With B3LYP-D4/C-PCM, we obtain for the first TS of the aqueous AlF₂(H₂O)-OAl(OH)₂(H₂O) + HCl reaction (Al-O bond breaking, cluster model of Al₂O₃) (3 further explicit waters, etchant at 1 mol/L, its parts already together, a path on which the metal first binds the new group; at this point: Al-Cl forms) a modulus of the imaginary frequency ωi of 53 cm-1 and an entering group–reaction centre–leaving group angle of 76 deg.
Calculations on the gas-phase dissociative electron attachment e⁻ + TiCl3(dmae) → TiCl3 + dmae⁻ (dmae: 2-dimethylaminoethoxo) with ωB97M-V//ωB97X-D3(BJ) (remark: not checked against measurements) yield a 0 K thermochemical threshold energy of 2.50 eV.
Calculations on the band of the C-H stretch of CH bonded to two O (one mode per cell) at the reacting site after the step O-HfCl3* + HCOOH → O-HfCl2(O2CH)* + HCl (earlier: HfCl4 binds at O-H and loses Cl as HCl) on (101)-oriented alpha-cristobalite SiO₂ with 4.9 Q3 Si-OH surface sites per nm² (1.6 nm² cell) with r²SCAN+rVV10 (remark: not checked against measurements; the product may have lower forms) yield an infrared band strength per cell for out-of-plane polarisation of 3.1 km/mol.
Calculations on a surface O atom (bonded to H and In; accepting an H bond from F; 0.2 Å above the adsorbate-free surface's top heavy atom) beside intact adsorbed HF on a-InGaZnO₄ (6.9 OH/nm²) (coverage 0.86 per nm²) with r²SCAN on r²SCAN+rVV10 geometries (remark: one small patch, and a learned potential made the glass; the surface is metastable, as it has a lower form; at best metastable, as a reacted form is lower; a bond of the surface opens) yield an atoms-in-molecules (AIM) charge on O in the ground state of -1.30 e and a final-state partial charge on O from Bader analysis, including the charge of the core hole of -0.79 e.